Computed values

the rupture of the Ga–O linkage in [Ga(OH)3-OSi(OH)3]⁻, a cluster model of gallium silicate, on reaction with HF2⁻ under aqueous conditions (3 additional explicit water molecules, 1 M etchant, pathway in which the metal first binds the incoming group) was studied in PBE0-D3(BJ)/SMD//B3LYP-D4 (remark: this method missed its lab check; continuum solvation is poor at so high a charge; includes the metal's uptake of water; the metal may hold too few waters; forms with a further bridge, which can be much lower, were left out), where its Gibbs energy of the reactant complex relative to the separated reactants (25 °C) equals -3.7 kJ/mol, its Gibbs energy of the first transition state relative to the separated reactants (Ga-F forms and H transfer, 25 °C) equals 18.2 kJ/mol, its Gibbs energy of the first intermediate relative to the separated reactants (with the bond whole and a new group other than water on the metal, 25 °C) equals -8.1 kJ/mol, its Gibbs energy of the second transition state relative to the separated reactants (Ga-F forms, 25 °C) equals 7.5 kJ/mol, its Gibbs energy of the second intermediate relative to the separated reactants (with the bond whole and a new group other than water on the metal, 25 °C) equals -0.3 kJ/mol and its Gibbs energy of the third transition state relative to the separated reactants (Ga-O breaks, 25 °C) equals 35.1 kJ/mol.
a single gas-phase pair of neutral B and Bi atoms (lowest state found, E(AB) − E(A) − E(B)) was studied in scalar-relativistic r2SCAN (remark: not checked against measurements; lacks spin-orbit coupling, which matters here), where its interaction energy (0.8 Å apart) equals 146.4 eV, its interaction energy (0.9 Å apart) equals 91.69 eV, its interaction energy (1 Å apart) equals 58.54 eV, its interaction energy (1.1 Å apart) equals 37.60 eV, its interaction energy (1.2 Å apart) equals 23.92 eV and its interaction energy (1.3 Å apart) equals 14.78 eV.
A Ga atom (neighbours O at 1.83, 1.86, 1.87 and 1.93 Å; nearest metal Zn at 2.96 Å; 3.72 Å from the defect) at an O vacancy (charge +2; the missing O was bonded to 1 In and 2 Ga; nearest metals Ga at 1.9 Å, Ga at 2.0 Å, In at 2.6 Å, In at 3.0 Å and Zn at 3.5 Å) in a-InGaZnO4 at a low density of 5.24 g/cm³ was studied in HSE06 ΔSCF on r2SCAN geometries (remark: not checked against measurements; a learned potential made the glass; without the cell's charged background, about 0.2 eV higher per unit of positive charge), where its core-level Ga 2p binding-energy shift (relative to its element's mean in the defect-free film) equals 0.66 eV.
Within ωB97M-V//ωB97X-D3(BJ), gaseous PtBr(CO)2 (name: bromodicarbonylplatinum) is found to have a Br 4p share of the extra electron's orbital in the relaxed anion of 40 %, a Pt 5d share of the extra electron's orbital in the relaxed anion of 34 %, a C 2s share of the extra electron's orbital in the relaxed anion of 9 %, a C 2p share of the extra electron's orbital in the relaxed anion of 8 %, a O 2p share of the extra electron's orbital in the relaxed anion of 6 % and a root-mean-square radius of the extra electron's orbital in the relaxed anion of 2.0 Å.
Within scalar-relativistic MP2, a single gas-phase pair of neutral Co and Zn atoms (lowest electronic state found, unrestricted calculation) (remark: less sure, as one determinant describes the pair poorly; unlike r2SCAN's) is found to have a net number of unpaired spins (1.3 Å apart) of 3.
Within HSE06, GeO2/Ge(001) interface with a nearby oxygen vacancy (distance to interface 2 = 4.9 Å, in a-GeO2, Ge coordination number 2) (remark: one site in one model; this method missed its lab check) is found to have an isotropic Ge-73 hyperfine coupling of the atom with the most spin (charge state -1) of -669.7 MHz.
Within r2SCAN+rVV10//rev-vdW-DF2, orthorhombic Ni2Si(100) (space group Pnma, no. 62) (outer planes as cut: Ni/Ni/Si/Si at depths of 0.0/0.6/0.9/1.2 Å, axes: 5.0 × 3.7 × 7.0 Å) (remark: not checked against measurements) is found to have a work function of 4.89 eV. In experiments on Ni2Si (Pnma), the work function is 4.94 eV.
Within HSE06, O vacancy with added H near the amorphous Al2O3/amorphous InGaZn4O7 interface (2.2 angstroms inside the InGaZn4O7 (amorphous) from interface 1) (remark: one site in one model; a lower structure may be missing; the passivant doesn't stay bonded at the defect; not checked against measurements) is found to have a binding energy (positive if bound) relative to a free H atom (charge +2 before and after) of 2.58 eV.
the gas-phase reaction AsH2(OtBu) → AsH2 + OtBu was studied in PBE0-D3(BJ), where its As-O distance to the leaving ligand in the reactant equals 1.782 Å, its total Wiberg-Mayer bond order to the leaving ligand equals 0.85, its relaxed force constant of the bond that breaks equals 347 N/m, its Bader charge on the leaving ligand in the reactant equals -0.59 e and its electronic dissociation energy to unrelaxed fragments equals 282 kJ/mol.
Within r2SCAN-D4//PBE0-D3(BJ), the gas-phase reaction Ni(PF3)2 → Ni(PF3) + PF3 (remark: this method missed its lab check) is found to have a bond dissociation enthalpy at 298 K of 185.2 kJ/mol.
O-deficient orthorhombic Pca2_1 ZrO2 with uncompensated vacancies on 3.12% of the O sites ((111) epilayer, biaxial strain ε∥ = -2%, cell contents Zr32O62) was studied in r²SCAN (remark: not checked against measurements), where its lattice constant a equals 5.231 Å, its lattice constant b equals 5.037 Å and its lattice constant c equals 5.046 Å.
the reaction CH3C(O)OOH + Ge(OH)(SiH3)3 → CH3COOH + Ge(OH)(SiH3)2(OSiH3) in aqueous solution (undissociated solutes at 1 mol L⁻¹ in pure water, no explicit solvent molecules) was studied in LC-ωPBE-D3(BJ)/SMD//B3LYP-D4 (remark: checked against only a few measurements), where its Gibbs energy of reaction at 25 °C equals -437.4 kJ/mol.
Within CCSD(T)//ωB97X-D3(BJ), the polar dissociation of an isolated C2F5 molecule to CF3⁺ and CF2⁻ by electron impact (parent molecule: pentafluoroethyl radical) (remark: not checked against measurements) is found to have a thermochemical threshold energy at 0 K of 11.27 eV.
Vacancy-mediated Ni diffusion in tetragonal MoSi2 (space group I4/mmm, no. 139) (on the Si sublattice, in a pair with one Si vacancy) was studied in r²SCAN (remark: this method missed its lab check; may not be converged with the cell's size), where its activation energy of diffusion at a fixed vacancy concentration equals 0.87 eV.
Pd adatom on freestanding h-BN monolayer with a B vacancy, biaxially stretched by 4% was studied in rev-vdW-DF2 on r2SCAN+rVV10 geometries (remark: not checked against measurements; leaving the opening costs more), where its barrier to pass through the sheet from where it lands equals 1.01 eV.
Within HSE06, interstitial H in diamond cubic Si (space group Fd-3m) (charge 0, spin 1/2, about D3d symmetry, nucleus: Si with 4 Si at 2.35 to 2.36 Å, 5.69 Å from the atom with the most spin, mean of 6 alike) (remark: this charge is never the stable one; probably depends on the cell's size; the isotropic part lacks core polarization) is found to have an isotropic ²⁹Si hyperfine coupling a of -26.4 MHz and an axial ²⁹Si hyperfine coupling b (A∥ = a + 2b) of -0.88 MHz.